First-principles data

Q: What does ωB97M-V//ωB97X-D3(BJ) give for gaseous TaO(OH)(OtBu)2 (name: bis(tert-butoxo)(hydroxo)oxotantalum) (remark: not checked against measurements; the ion is at best metastable)?
A: The adiabatic EA (anion relaxes to weakly associated fragments) is -0.06 eV and the VDE of the anionic complex of weakly interacting fragments is 3.44 eV.

Q: What does ωB97M-V//ωB97X-D3(BJ) give for gaseous HfH (name: hafnium monohydride)?
A: The adiabatic electron affinity (AEA) is 0.22 eV.

Q: What does ωB97M-V//ωB97X-D3(BJ) give for gaseous Fe(CO)2(py) (name: dicarbonyl(pyridine)iron) (remark: not checked against measurements; spin-contaminated; a ground state's spin is unsure)?
A: The adiabatic electron affinity (AEA) is 0.93 eV.

Q: What does r2SCAN-D4//ωB97X-D3(BJ) give for gaseous SbMe2(OSiMe3) (name: dimethyl(trimethylsiloxo)antimony) (remark: not checked against measurements; the ion is at best metastable)?
A: The adiabatic electron affinity (AEA) is 0.09 eV and the negative-ion vertical detachment energy is 1.25 eV.

Task: estimate the ωB97M-V//ωB97X-D3(BJ) result for gaseous CoBr(CO)3 (name: bromotricarbonylcobalt) (remark: not checked against measurements; unsure, as CCSD(T) disagrees; a ground state's spin is unsure).
Answer: adiabatic electron affinity (AEA) 1.77 eV

Task: estimate the PBE0-D3(BJ)//ωB97X-D3(BJ) result for gaseous TaF5(NCMe) (name: (acetonitrile)pentafluorotantalum) (remark: not checked against measurements; the ion may have a lower form).
Answer: adiabatic electron affinity (AEA) 1.26 eV

Task: estimate the ωB97M-V//ωB97X-D3(BJ) result for gaseous Nb(iPr)F3 (name: trifluoro(isopropyl)niobium) (remark: not checked against measurements; a ground state's spin is unsure).
Answer: adiabatic electron affinity EA_ad (anion undergoes rearrangement) 1.03 eV

Task: estimate the ωB97M-V//ωB97X-D3(BJ) result for gaseous Fe(SiH3)(CO)2 (name: dicarbonyl(silyl)iron) (remark: not checked against measurements; a ground state's spin is unsure; spin-contaminated).
Answer: adiabatic electron affinity EA_ad (anion undergoes rearrangement) 1.89 eV

Q: What does PBE0-D3(BJ)//ωB97X-D3(BJ) give for gaseous Cu(nacnac)(NCMe) (name: (acetonitrile)(N,N'-dimethyl-2,4-pentanediiminato)copper) (remark: not checked against measurements; the ion may have a lower form; the ion is at best metastable; a dipole-bound anion wouldn't show in this basis)?
A: The adiabatic electron affinity (AEA) is -0.16 eV.

Task: estimate the ωB97M-V//ωB97X-D3(BJ) result for gaseous BMe2(SMe2) (name: (dimethyl sulfide)dimethylboron) (remark: not checked against measurements).
Answer: adiabatic EA (anion relaxes to weakly associated fragments) 1.15 eV

Task: estimate the B2GP-PLYP-D3(BJ)//ωB97X-D3(BJ) result for gaseous Hf(NMe2)3(SMe) (name: tris(dimethylamido)(methanethiolato)hafnium) (remark: not checked against measurements; the ion is at best metastable).
Answer: adiabatic electron affinity (AEA) -0.43 eV and negative-ion vertical detachment energy 0.29 eV

Q: What does PBE0-D3(BJ)//ωB97X-D3(BJ) give for gaseous Cu(nacnac)(OH2) (name: aqua(N,N'-dimethyl-2,4-pentanediiminato)copper) (remark: not checked against measurements; the ion is at best metastable; a dipole-bound anion wouldn't show in this basis)?
A: The adiabatic EA (anion relaxes to weakly associated fragments) is 0.04 eV.

Task: estimate the r2SCAN-D4//ωB97X-D3(BJ) result for gaseous C(OH)2 (name: dihydroxocarbon) (remark: not checked against measurements; this method's vertical and adiabatic electronic energies are in an impossible order, so at least one is poor).
Answer: adiabatic EA (anion relaxes to weakly associated fragments) 1.80 eV and VDE of the anionic complex of weakly interacting fragments 1.28 eV

Task: estimate the B2GP-PLYP-D3(BJ)//ωB97X-D3(BJ) result for gaseous Sn(Me-amd)2 (name: bis(N,N'-dimethylacetamidinato)tin) (remark: not checked against measurements; the ion is at best metastable; a dipole-bound anion wouldn't show in this basis).
Answer: adiabatic electron affinity EA_ad (anion undergoes rearrangement) -0.08 eV